Calculated properties

With N12, we obtain for a substitutional Se impurity at the S site (site 1 of 3) in La3CrAlS7 in P63 (substitution level 1/14) (remark: doubtful: the moment doesn't fit the electron count, so bands are partly filled on this k-mesh) a total spin magnetic moment of the cell of 7.503 μB and a maximum local spin moment of 3.201 μB. Calculations on a substitutional Au impurity at the Pd site in Pt9Pd2Sb in P4/mmm (substitution level 1/8) with PET-MAD-S 1.6 (machine-learned potential) yield a ΔE_sub of 0.26 eV. Calculations on HfZr4Ag in P4/mmm with DFT-HSE06 yield a calculated band gap of 0.00 eV. With rVV10, we obtain for HfZrTaTeSe5 in Cm a mean atomic volume of 25.9 Å^3/atom.